Formula, Space group, System, Theory, Remark, Result
MgNi₂O₄, "Fd3̄m, no. 227", -, MACE-MPA-0 (machine-learned potential), -, elastic constant C11 151.0 GPa; elastic constant C12 162.7 GPa; elastic constant C44 89.19 GPa
Pb2SnTiO6, Pmm2, -, r2SCAN meta-GGA, without LO-TO splitting, top optical phonon 723 cm-1
HfTaTi₂Si₄, "Pmm2, no. 25", P = 3 GPa, GGA-PBE, -, volume 15 Å³/atom
CoNi₃Si₈, "C2/m, no. 12", -0.75% (010) biaxial strain, GFN1-xTB (tight binding), -, "energy relative to the unstrained cell 0.657 meV/atom; mean in-plane stress, positive in tension -0.937 GPa"